{"compound": "amorphous-phase InGaZnO4", "system": "In atom (bonded to 6 O; 3.77 Å from the defect) at an O vacancy (charge 0; the missing O was bonded to 1 In, 1 Ga and 2 Zn; nearest metals In at 1.7 Å, Ga at 1.7 Å, Zn at 2.4 Å, Zn at 2.8 Å and In at 3.6 Å)", "method": "r2SCAN meta-GGA", "remark": "such values missed their lab check, which had only other elements; a learned potential made the glass", "quadrupole coupling C_Q of ¹¹⁵In [MHz]": -175, "field-gradient asymmetry η": 0.15}